First-principles data

RbNa2AcBr6 in R3 was studied in r2SCAN+rVV10, where its distance to the next valence band equals 0.00 eV. Within r²SCAN, Ra2LuNbO6 in Fm-3m is found to have a distance to the next valence band of 0.00 eV. Within r²SCAN, rhombohedral In6 Mo1 O12 in R-3 is found to have a distance to the next valence band of 0.01 eV. tetragonal C1 Cs1 O1 in I4/mmm was studied in r²SCAN, where its distance to the next valence band equals 0.00 eV. Within r²SCAN, CuScOSe in P2221 is found to have a distance to the next valence band of 0.00 eV. Within r²SCAN, tetragonal Al2 B8 Ba4 Br3 Na1 O18 in P4_2nm is found to have a distance to the next valence band of 0.00 eV. tetragonal Ag1 La1 Mo2 O8 in I-4 was studied in r²SCAN, where its distance to the next valence band equals 0.00 eV. Within r2SCAN+rVV10, hexagonal Bi1 K4 Na2 P1 in P-6m2 is found to have a distance to the next valence band of 0.00 eV. Within r²SCAN, orthorhombic B2 Li1 Nd1 O6 Rb2 in Pbcm is found to have a distance to the next valence band of 0.00 eV. Within r2SCAN+rVV10, monoclinic Ho2 Sc1 Se6 Tl3 in C2/m is found to have a distance to the next valence band of 0.98 eV. Within r2SCAN+rVV10, tetragonal Cl4 F1 Ta1 in I-4 is found to have a distance to the next valence band of 0.00 eV. Within r2SCAN+rVV10, C2H9Cl2N5 in P21/c is found to have a distance to the next valence band of 0.00 eV. Within r2SCAN+rVV10, orthorhombic C16H16CaO5S in Cmc2_1 is found to have a distance to the next valence band of 0.07 eV. Within r²SCAN, elpasolite Cs2NaTbF6 is found to have a distance to the next valence band of 0.00 eV. Within r²SCAN, TlBa2(OH)7 in C2/c is found to have a distance to the next valence band of 0.00 eV. Within r2SCAN+rVV10, tetragonal Bi2 Cl7 Se2 in P4/n is found to have a distance to the next valence band of 0.00 eV. Within r²SCAN, rhombohedral ordered Ba0.5Sr0.5F2 in R-3m is found to have a distance to the next valence band of 0.00 eV. cubic Bi1 Np1 O6 Tl2 in Fm-3m was studied in r²SCAN, where its distance to the next valence band equals 0.69 eV. rhombohedral Cl6 Hg1 Pb1 Tl2 in R3 was studied in r2SCAN+rVV10, where its distance to the next valence band equals 0.64 eV. Tl2HgZrCl6 in R3 was studied in r2SCAN+rVV10, where its distance to the next valence band equals 0.38 eV. Within r²SCAN, tetragonal Cu2 Er1 O2 Pr1 S2 in P4mm is found to have a distance to the next valence band of 0.00 eV. monoclinic Br1 Lu1 O3 Ti1 in C2/m was studied in r²SCAN, where its distance to the next valence band equals 0.00 eV. Within r2SCAN+rVV10, PdS2Cl6 in P-1 is found to have a distance to the next valence band of 0.35 eV. triclinic C9H9Cl2N3O3S in P-1 was studied in r2SCAN+rVV10, where its distance to the next valence band equals 0.02 eV. Within r²SCAN, orthorhombic Na1 O8 Sb2 Ta1 in Cmmm is found to have a distance to the next valence band of 0.43 eV. Cs2ScBr5 in I4mm was studied in r2SCAN+rVV10, where its distance to the next valence band equals 0.04 eV. Within r²SCAN, tetragonal Ag2 As1 Li1 O4 in I-4 is found to have a distance to the next valence band of 0.12 eV. rhombohedral H4 La2 Se1 in R-3m was studied in r²SCAN, where its distance to the next valence band equals 0.79 eV. Within r2SCAN+rVV10, rhombohedral Cl6 Cs4 Sr1 in R-3c is found to have a distance to the next valence band of 0.00 eV. triclinic C18 F16 in P-1 was studied in r2SCAN+rVV10, where its distance to the next valence band equals 0.23 eV. CsRb3Cu2P2 in Pm was studied in r2SCAN+rVV10, where its distance to the next valence band equals 0.52 eV. rhombohedral Ag1 S1 Sb1 Se1 in R3m was studied in r2SCAN+rVV10, where its distance to the next valence band equals 0.00 eV.